Computed values

At the HSE06 hybrid DFT level, the (001) surface of CdCu₂GeSe₂S₂ in C2, #5 (outermost layer a half-occupied layer of Cd, subsurface Se, from the bulk band edges) shows an electron affinity of 4.2 eV. According to HSE06 hybrid DFT, the (10-14) surface of SrBaTeSe in R3m, #160 (outermost layer SrTe, subsurface BaSe, from the bulk band edges) has an electron affinity of 2.4 eV. According to HSE06 hybrid DFT, the (112) surface of AgCu2PS4 in I-42m (ending in 2 S over S, from the bulk band edges) has an electron affinity of 3.7 eV. At the HSE06 hybrid DFT level, the (11-20) surface of MoCa₃O₆ in R-3, #148 (outermost layer O (out of CaO₂), subsurface 2 Ca, from the bulk band edges) shows an electron affinity of 1.8 eV.